Computed values

Crystal	Space group	System	Theory	Remark	Isotropic ¹⁷⁷Hf hyperfine coupling a [MHz]	Axial ¹⁷⁷Hf hyperfine coupling b (A∥ = a + 2b) [MHz]
monoclinic HfO2	P21/c	Na on Hf's site, charge -2, spin 1/2, about C1 symmetry, nucleus: Hf with 7 O at 2.03 to 2.31 Å, 2.04 Å from the atom with the most spin	DD-PBE0 on HSE06 geometries	this charge is never the stable one; the isotropic part lacks core polarization	-24.1	1.05